DFT results

crystal  space group  theory  bulk modulus [GPa]  expt.
Si6SnGe5  P31m, No. 157  GGA-PBE  70  -
Ti2CN  P4/mmm, No. 123  DFT-LDA  309  -
normal spinel Mg2SnO4  Fd-3m  GGA-PBE  136  -
In2Al2BAs5  Cm  PET-MAD-S 1.6+D3(BJ) (machine-learned potential)  70  -
HfWN2  P-6m2  SevenNet-l3i5 (machine-learned potential)  374  -
HfTi2N3  I4/mmm, No. 139  PET-OMAD-S (machine-learned potential)  249  -
In5NP3As  Imm2, No. 44  GGA-PBEsol  73  -
Ta2VC3  I4/mmm, No. 139  GGA-PBE  308  -
La2Zn6SnGe2  Amm2, No. 38  PET-OMat-S (machine-learned potential)  66  -
GaIn2H9  P-3m1  PET-MAD-S 1.6 (machine-learned potential)  53  -
zinc-blende CuCl  F-43m  r²SCAN  57  bulk modulus = 39.3 GPa (sphalerite)
Mg3Zn2CdS3Se3  P31m, No. 157  GGA-PBEsol  59  -